Simulation summary

1. In$_2$HgSe$_3$ in #51: DD-r2SCANH with spin-orbit coupling excess of the least direct gap over the band gap by DD-r2SCANH 0.01 eV
2. PtNi$_2$Y$_6$(0001) surface in #189: RPBE adsorption energy of H by RPBE -1.08 eV, adsorption energy of S by RPBE -3.546 eV, adsorption energy of H less that of S by RPBE 2.46 eV